Simulation summary

ruthenium impurity at the CSL Σ5 (210)[001] symmetric tilt boundary in fcc rhodium (on a Rh site at a distance of 1.1 Å from the grain boundary plane, 1 solute atom per 0.81 nm² of boundary) was studied in DFT-r2SCAN (remark: this method missed its lab check), where its segregation energy from a substitutional site in bulk Rh (negative if bound) equals -0.07 eV.